Calculated properties

RPBE-D3//r2SCAN+rVV10 gives SiI4 adsorbed on α-quartz SiO2(0001) with 9.7 geminal silanols per nm² (coverage 0.70 per nm², intact) (remark: the same calculation in r2SCAN+rVV10 missed its lab check) a ΔE_ads (negative means binding) of -0.49 eV.